Computed values

1. MoCaO3 (Pnma): r2SCAN+U magnetic moment per atom 0.0 μB/atom
2. Hg2AgSbF6 (P-31m): r2SCAN+rVV10 magnetic moment per atom 0.0 μB/atom
3. FeOCl (Pmmn): r2SCAN+U+rVV10 magnetic moment per atom 0.0 μB/atom
4. WNa3O3F3 (R3): HSE06 hybrid DFT magnetic moment per atom 0.0 μB/atom
5. Ho2O2CN2 (P-3m1): rev-vdW-DF2 (remark: 4f moments left out) magnetic moment per atom 0.0 μB/atom
6. Al2ScYC2O2 (R-3m): r2SCAN meta-GGA magnetic moment per atom 0.0 μB/atom
7. Ca3Ba3Sb2N2 (P63/mmc): r2SCAN+rVV10 magnetic moment per atom 0.0 μB/atom
8. Heusler InCu2Y (Fm-3m): r2SCAN meta-GGA magnetic moment per atom 0.0 μB/atom
9. La3Te4 (I-43d): GGA-PBEsol magnetic moment per atom 0.0 μB/atom
10. VNi5 (C2/m): r2SCAN meta-GGA (remark: the magnetic order is undecided) magnetic moment per atom 0.1 μB/atom
11. GaInCu2Te4 (I-4): HSE06+D3 magnetic moment per atom 0.0 μB/atom
12. ZnCu2SiTeS3 (P1): r2SCAN meta-GGA magnetic moment per atom 0.0 μB/atom
13. Pt5Fe4 (I4/mmm): r2SCAN meta-GGA (remark: the magnetic order is undecided) magnetic moment per atom 1.7 μB/atom
14. wurtzite beryllia (P63mc): r2SCAN+rVV10 magnetic moment per atom 0.0 μB/atom
15. akimotoite (MgSiO3) (R-3): r2SCAN meta-GGA magnetic moment per atom 0.0 μB/atom
16. Ca(BrO3)2·H2O (P21/c): r2SCAN meta-GGA magnetic moment per atom 0.0 μB/atom